an O vacancy with added F near the interface of amorphous HfO2 on amorphous SiO2, 1.5 Å into the amorphous SiO2 from interface 1 by r2SCAN meta-GGA (remark: one site in one model; shallow levels aren't counted) -> stable charge state at the VBM of amorphous HfO2 1 e, most stable charge state when E_F lies at the CBM of a-HfO2 0.00 e